{"formula": "tin in Al44Ga4N48", "xc": "HSE (32% exact exchange)", "energy referenced to the fully relaxed bulk binaries [meV per cation]": 3}
{"formula": "C defect in Al20Ga26B2N48 (−1.5% strain)", "xc": "HSE (32% exact exchange)", "energy referenced to the fully relaxed bulk binaries [meV per cation]": 111}
{"formula": "oxygen in Al24Ga24N48", "xc": "HSE (32% exact exchange)", "energy referenced to the fully relaxed bulk binaries [meV per cation]": 11}
{"formula": "tin in Al12Ga36N48", "xc": "HSE (32% exact exchange)", "energy referenced to the fully relaxed bulk binaries [meV per cation]": 6}